Computed values

Compound; Space group; Case; Method; Remark; Result; experiment
Ge2PtS2Te2; -; neutral V_{Ge} in a sheet, 35-atom supercell; DFT (PBEsol); doubtful; electron affinity χ 4.88 eV; -
SnHfSe2Te2; P-3m1, trigonal; neutral Sn_{Se}, 24-atom supercell; MS-B86bl; -; mean density of states in a window of roughly ±0.4 eV centred on EF 0.309 states/eV per atom; -
ZrSe2I2; C2/m, monoclinic; two-dimensional (2D) nanosheet, 3-layer; DFT-LDA; -; electron affinity χ 4.70 eV; -
(100)-oriented Pd4PtTa2 surface; C2/m, monoclinic; thickness t = 8.9 Å; HSEsol+SOC; -; calculated band gap Eg 0.00 eV; -
YCo2Ge2; P4/nmm; (100) surface, 6.0 Å film; HSE06 hybrid DFT; doubtful: it includes the strain energy of another functional's geometry; surface energy σ 1.69 J/m^2; -
(11-20)-oriented InHf4C2As surface; P-6m2, hexagonal; thickness t = 8.3 Å; DFT (PBEsol); -; mean density of states in a window of roughly ±0.2 eV centred on EF 0.483 states/eV per atom; -
(11-20)-oriented Cu2NiCo3 surface; P-6m2, hexagonal; thickness t = 7.4 Å; vdW-DF2; -; "mean density of states in a window of roughly ±0.2 eV centred on EF 0.973 states/eV per atom; spin polarization P close to the Fermi level -64.58 %; largest local spin magnetic moment μ_spin 1.886 μ_B"; -
Co2Cu2Al; R-3m; (10-11) surface, 4.4 Å film; DFT (PBEsol); -; "avg. NN distance rNN 2.368 Å; slab thickness between the outermost nuclei 3.614 Å; smallest interatomic separation 2.296 Å"; -
RhLiTlKF6; F-43m, cubic; -; SevenNet-0 (machine-learned potential); -; bulk modulus B 44 GPa; -
titanite-type CaGe2O5; C2/c, monoclinic; Mg_{Ge} (6-fold site), 1 out of 8; r2SCAN meta-GGA; -; "cell spin magnetic moment 2 μ_B; largest local spin magnetic moment μ_spin 0.712 μ_B"; -
polar orthorhombic ZrO2; -; -; HSE06 hybrid DFT; -; "calculated largest eigenvalue gap in the neighborhood of the Fermi level 5.545 eV; calculated ε(lowest unoccupied) − ε(highest occupied) 5.545 eV"; ZrO2 (phase not stated): band gap 5.8 eV
ZnPt5As; P4/mmm, tetragonal; neutral B_{i}, 28-atom supercell; r2SCAN meta-GGA; -; mean density of states in a window of roughly ±0.4 eV centred on EF 0.252 states/eV per atom; -
AlIn4P4Sb; I-4m2, tetragonal; As_{P} (next to 4 In), 1 out of 12; r2SCAN meta-GGA; -; substitutional energy -0.03 eV; -
V2Ca2O7; C2/m, monoclinic; -; HSE06 hybrid DFT; -; bulk modulus B 78 GPa; -
In2Te5; C2/m, monoclinic; two-dimensional (2D) nanosheet, 3-layer; mTASK; -; electron affinity χ 3.56 eV; -
Pd2Pu; Fd-3m, cubic; -; DFT-LDA; doubtful: it includes the strain energy of another functional's geometry; E_form -0.55 eV per atom; -
(101)-oriented Pb2AlTi5 surface; I4/mcm, tetragonal; thickness t = 9.3 Å; r2SCAN meta-GGA; -; surface energy σ 1.61 J/m^2; -
Sn5Ge4Si3; P3m1, trigonal; Bi_{Si} (next to 3 Ge and 1 Sn), 1 out of 9; DFT (PBEsol); doubtful; substitutional energy 0.04 eV; -
Sn3HfS6Se2; C2/m, monoclinic; neutral V_{S} (next to 3 Sn), 24-atom supercell, elemental reference states; HSE06 hybrid DFT; doubtful: it includes the strain energy of another functional's geometry; E_f 1.40 eV; -
(11-20)-oriented GaPd2Ba surface; P6_3/mmc, hexagonal; thickness t = 8.8 Å; r2SCAN meta-GGA; -; surface energy σ 0.84 J/m^2; -
Ta3CrAl2C2; P3m1; neutral C-on-Al antisite (15-fold site), 32-atom cell; HSE06 hybrid DFT; -; mean density of states in a window of roughly ±0.4 eV centred on EF 0.328 states/eV per atom; -
Ir7CoRu4; C2, monoclinic; -; HSE06 hybrid DFT; doubtful: it includes the strain energy of another functional's geometry; mixing energy relative to RuCo2 and RuIr2 in the Immm structure -1.204 meV per atom; -
TiHfSe3Te; Pm, monoclinic; two-dimensional (2D) nanosheet, 1 monolayer; r²SCAN+D3(BJ); -; mean density of states in a window of roughly ±0.2 eV centred on EF 0.227 states/eV per atom; -
Cu5Ag2; R-3m, rhombohedral; -; r²SCAN+D3(BJ)-ATM; -; mean density of states in a window of roughly ±0.2 eV centred on EF 0.274 states/eV per atom; -